DFT results

[DFT-r2SCAN] Fe3As [P63/mmc]: total magnetic moment per atom = 2.05 Bohr magnetons per atom
[DFT (LDA)] Bi3Sb3Se2Te7 [P3m1]: computed electronic gap between occupied and empty levels = 0.035 eV
[DFT-HSE06] Sr5Ga2Bi [Fmmm], substitutional Si impurity at the Ga site (Si_Ga), site fraction 1/8: substitution energy E_sub = -0.35 eV
[DFT-HSE06] Rb2TaSCl5 [I4mm]: computed widest band gap in the vicinity of the Fermi level = 3.467 eV, computed electronic gap between occupied and empty levels = 3.467 eV